Calculations on the reaction COH* → OH* + C* on Ru(10-11) with r²SCAN+rVV10//rev-vdW-DF2 (remark: the same calculation in rev-vdW-DF2 missed its lab check) yield an E_TS − E_IS, with the adsorbed reactant as initial state of 1.03 eV.